## normal near-interface Si-Si bond with Cl introduced at the site in model 3 of the SiO₂/Si(001) stack, distance from interface 1 into the Si: 1.6 Å
DFT-HSE06 results
remark: one site in one model; the passivant doesn't stay bonded at the defect; its depth differs with its charge; not checked against measurements
Cl binding energy with respect to the isolated atom, Fermi energy at the conduction-band edge of Si (positive if binding is favourable): 1.79 eV

## oxygen vacancy with an added chlorine atom near the interface of amorphous SiO₂ deposited on β-Ga₂O₃(2̄01), β-Ga₂O₃, 1.0 Å from interface 1
DFT-HSE06 results
remark: one site in one model; not checked against measurements
dissociation energy for release of a free Cl atom, defect charge q = +1 in both initial and final states: 4.13 eV
binding energy (positive if bound) relative to a free Cl atom (Fermi level at the VBM of β-Ga2O3): 0.21 eV
binding energy (positive if bound) relative to a free Cl atom (Fermi level at mid-gap of β-Ga2O3): 2.30 eV
binding energy (positive if bound) relative to a free Cl atom (Fermi level at the CBM of β-Ga2O3): 3.35 eV

## Si₀.₇₅Ge₀.₂₅(001)/SiO₂ interface with Si₀.₇₅Ge₀.₂₅ pseudomorphically strained to Si, Si dangling bond (backed by two Si and one Ge, a centre of the Pb family) with added Cl near the interface, in the Si₀.₇₅Ge₀.₂₅, 0.9 Å away from interface 1
DFT-r2SCAN results
remark: one site in one model; the site was built around H, so may be tight; a lower structure may be missing; not checked against measurements
dissociation energy for release of a free Cl atom, defect charge q = 0 in both initial and final states: 3.97 eV
Cl binding energy E_b (free-atom reference, E_F at the Si₀.₇₅Ge₀.₂₅ VBM, positive = bound): 3.97 eV
Cl binding energy E_b (free-atom reference, positive if bound, E_F at Si₀.₇₅Ge₀.₂₅ midgap): 3.97 eV
Cl binding energy E_b (free-atom reference, positive if bound, E_F at the Si₀.₇₅Ge₀.₂₅ CBM): 3.73 eV

## Cl-decorated O vacancy close to the interface of HfSiO₄ on Si(001), depth 0.4 Å into a-HfSiO₄ above interface 1, the upper Si(001) face
DFT-HSE06 results
remark: one site in one model; not checked against measurements
dissociation energy for release of a free Cl atom, defect charge q = +1 in both initial and final states: 3.11 eV
binding energy relative to an isolated Cl atom with the Fermi level at the Si valence band maximum (positive = bound): 3.08 eV
energy gained on binding a free chlorine atom when the Fermi level lies at silicon mid-gap: 2.51 eV
Cl binding energy with respect to the isolated atom, Fermi energy at the conduction-band edge of Si (positive if binding is favourable): 1.95 eV